{"formula": "film of NiAl (110) on rock salt-type TiC (110)", "xc": "r2SCAN+rVV10", "interfacial distance [Å]": 1.62}